First-principles data

crystal & system & functional & remark & result \\
\hline
t-HfO2 (110) slab in vacuum (P42/nmc, 8 cation layers) & indexed with a = 3.6 Å, b = 3.6 Å, c = 5.2 Å, coverage of 2 H2O per 26 Å² on each surface & r2SCAN+rVV10 & not checked against measurements; it may have no barrier to the lower form; only metastable & spacing between cation layers 1 and 2 (counted from the surface, mean of both faces) 2.521 Å; spacing between cation layers 2 and 3 (counted from the surface, mean of both faces) 2.516 Å; spacing between cation layers 3 and 4 (counted from the surface, mean of both faces) 2.522 Å; spacing between cation layers 4 and 5 (counted from the surface, mean of both faces) 2.520 Å \\
Pca2_1 Hf0.5Zr0.5O2 (111) slab in vacuum (5 cation layers) & polar axis c, Hf and Zr in alternate planes, at -1.5% biaxial strain, with 1 × (OH⁻ added on the positive face and H⁺ added on the negative face) per 44 Å² cell & r2SCAN+rVV10 & not checked against measurements & spacing between cation layers 1 and 2 (counted from the polarization's positive face) 2.994 Å; spacing between cation layers 2 and 3 (counted from the polarization's positive face) 2.979 Å; spacing between cation layers 3 and 4 (counted from the polarization's positive face) 2.991 Å; spacing between cation layers 4 and 5 (counted from the polarization's positive face) 2.977 Å \\
Pca2_1 ZrO2 (111) slab in vacuum (5 cation layers) & c-axis polarization, NH-for-O substitution on both sides of the slab (2 per side, cell area 46 Å²) & r2SCAN+rVV10 & not checked against measurements & spacing between cation layers 1 and 2 (counted from the polarization's positive face) 2.972 Å; spacing between cation layers 2 and 3 (counted from the polarization's positive face) 2.986 Å; spacing between cation layers 3 and 4 (counted from the polarization's positive face) 2.988 Å; spacing between cation layers 4 and 5 (counted from the polarization's positive face) 2.911 Å \\
unsupported (10-10) nanosheet of 6 cation layers taken from the wurtzite polymorph of ZnO (P6_3mc) & 2×1 supercell, 1 × (O adsorbed as peroxide) per 34 Å² cell on each surface & r2SCAN+rVV10 & not checked against measurements & spacing between cation layers 1 and 2 (counted from the surface, mean of both faces) 2.779 Å; spacing between cation layers 2 and 3 (counted from the surface, mean of both faces) 2.792 Å; spacing between cation layers 3 and 4 (counted from the surface, mean of both faces) 2.796 Å \\
freestanding (110)-oriented rutile GeO2 (P42/mnm) film 4 cation layers thick & equilibrium in-plane lattice, per-area values based on the as-cut area, adsorbate-free & r2SCAN+rVV10 & not checked against measurements & spacing between cation layers 1 and 2 (counted from the surface, mean of both faces) 3.146 Å; spacing between cation layers 2 and 3 (counted from the surface, mean of both faces) 3.162 Å \\
unsupported (10-10) nanosheet of 6 cation layers taken from the wurtzite polymorph of AlN (P6_3mc) & (2×1) cell, 2 HF(ads)/31 Å² on each side & r2SCAN+rVV10 & not checked against measurements & spacing between cation layers 1 and 2 (counted from the surface, mean of both faces) 2.692 Å; spacing between cation layers 2 and 3 (counted from the surface, mean of both faces) 2.687 Å; spacing between cation layers 3 and 4 (counted from the surface, mean of both faces) 2.686 Å \\